DFT results

At the PBEsol, with HSE06's band energies level, Pb2SeBr2 [P-3m1] (carriers: electrons) shows a fraction of the electron resistivity due to acoustic-phonon scattering of 0.0 % and an n-type density-of-states effective mass from HSE06 bands of 0.41 m_e.